compound & system & functional & remark & result \\
\hline
H$_{2}$(ads) on Rh(111) at a preadsorbed hfac coverage of 1.9 nm⁻² & 1.57 nm² cell, hfac: hexafluoroacetylacetonate & rev-vdW-DF2 & - & net Bader charge on the adsorbate 0.06 e; work function change on adsorption -0.06 eV; highest harmonic wavenumber of the adsorbate 2416 cm-1 \\
SiHCl2 adsorbed on Si-terminated tetragonal MoSi2(112) precovered with 4.0 PF3 per nm² & 1.24 nm² cell & rev-vdW-DF2 & an adsorbed state may be short-lived; the layer has a lower arrangement that the search missed; the search may have missed a lower arrangement of the layer & net Bader charge on the adsorbate -0.16 e; work function change on adsorption 0.17 eV; highest harmonic wavenumber of the adsorbate 2117 cm-1 \\
EtOH adsorbed on α-quartz SiO2(10-10) with 7.6 vicinal silanols per nm² & coverage 0.76 per nm², intact & r²SCAN+rVV10 & - & net Bader charge on the adsorbate 0.04 e; vacuum level shift on adsorption -0.28 eV \\
Ru(C5H5)2 adsorbed on the clean Cu(110) surface & coverage 0.93 per nm², intact & r²SCAN+rVV10 & partly dissociated, with a bond stretched by over 18% & net Bader charge on the adsorbate -0.50 e; work function change on adsorption -1.07 eV \\
SiH$_{3}$(ads) on Mo(110) with an initial acetylacetonate coverage of 1.7 per nm² & 1.75 nm² cell, acac: acetylacetonate & rev-vdW-DF2 & an adsorbed state may be short-lived; the search may have missed a lower arrangement of the layer & net Bader charge on the adsorbate -0.58 e; work function change on adsorption 0.04 eV; highest harmonic wavenumber of the adsorbate 2078 cm-1 \\
AlI$_{3}$ on the Al/Rh-terminated (110) surface of RhAl at an initial I coverage of 4.9 atoms nm⁻² & 1.01 nm² cell & rev-vdW-DF2 & an adsorbed state may be short-lived & net Bader charge on the adsorbate -0.11 e; work function change on adsorption 0.35 eV; highest harmonic wavenumber of the adsorbate 321 cm-1 \\
N(CH$_{3}$)$_{2}$-precovered (3.9 nm⁻²), Si-terminated TaSi$_{2}$(10-12) with adsorbed Si$_{3}$H$_{8}$ & 1.53 nm² cell & rev-vdW-DF2 & an adsorbed state may be short-lived; it may split as it lands & net Bader charge on the adsorbate 0.00 e; work function change on adsorption 0.08 eV; highest harmonic wavenumber of the adsorbate 2159 cm-1 \\
cyclo[CCCHCCH(O)CH] adsorbed on Ir(100) & - & rev-vdW-DF2 & - & net Bader charge on the adsorbate -1.00 e; work function change on adsorption (one adsorbate per 1.19 nm²) -0.50 eV; highest harmonic wavenumber of the adsorbate 3046 cm-1 \\